Computed values

| formula | system | functional | remark | result |
|---|---|---|---|---|
| H/Si(110) surface, H-covered everywhere but the reaction site | reaction NH3(g) → NH2* + H* (dissociative adsorption) at two top atoms that face each other across a trough (bare Si and bare Si), lateral cell area of 1.25 nm² | rev-vdW-DF2//r2SCAN+rVV10 | r2SCAN+rVV10 missed its lab check on barriers | E_a from the adsorbed state 0.17 eV; E_TS − E(separated reactants) -1.50 eV; backward reaction barrier 0.94 eV |
| amorphous phase of HfSiO₄ | reaction Si-O + CH3OH → Si-OCH3 + H-O of one molecule with one Si-O bond, for one 1.6 Å Si–O bond chosen for a low-energy transition state, attacked Si bonded to 4 O, leaving O bonded to 1 Si and 1 Hf with a bond angle of 151° | rev-vdW-DF2 on r2SCAN+rVV10 geometries | barely checked against measurements; a learned potential made the glass; other bonds change too; probably about 0.2 eV too low, to judge by coupled cluster on molecules; the search is unsure in glasses with a metal; includes the molecule's move from another atom, where it may react more easily; the attacked bond doesn't fully break | ΔE‡ relative to the molecule's lowest minimum beside the bond 1.33 eV |
| β-Si₃N₄(0001) with NH₂ at 6.0 × 10¹⁴ cm⁻² and NH at 6.0 × 10¹⁴ cm⁻² | reaction N-SiI3* + NH3 → N-SiI2(NH2)* + HI (co-reactant's ligand exchange; following N-H* + SiI4 → N-SiI3* + HI; the grafted Si is bonded to one NH of the surface), lateral cell size 1.50 nm² | HSE06-D3(BJ)//r2SCAN+rVV10 with a CCSD(T) cluster correction | r2SCAN+rVV10 missed its lab check on barriers | activation energy E_a measured from the adsorbed state 0.60 eV; barrier height measured from the separated reactants 0.24 eV; reverse reaction barrier, measured from an intermediate 0.87 eV; overall ΔE‡ including the desorption step (greatest rise from any state to any that follows it) 0.81 eV |
| amorphous SiO2 with 1.4 free OH per nm² | etch step (*O)3Si(OH) + HF(g) + H2O(g) → (*O)2SiF(OH) + *OH + H2O(g) (HF breaking the Si-O back bond, with H2O as the proton's relay), at the Si that starts bonded to O at 1.62, O at 1.64, O at 1.64 and O at 1.66 Å, whose 1.66 Å bond breaks, 1.45 nm² cell | RPBE//r2SCAN+rVV10 | r2SCAN+rVV10 missed its lab check on barriers; a lower path may exist; one patch of a glass that a learned potential made; one site of one small amorphous model; the saddle covers only part of the step; the surface is metastable, as it has a lower form | E_a (from the adsorbed state) 1.10 eV; energy of the transition state with respect to the infinitely separated reactants 0.60 eV; backward barrier from the surface-bound products 2.50 eV; effective activation energy E_a,eff (largest rise from any state to any subsequent state, desorption included) 1.10 eV |